r²SCAN gives the (001) surface of YPdZn (Pnma) (ending in Zn over Pd) an isotropic part of the surface stress tensor (positive for tension) of 0.5 N/m.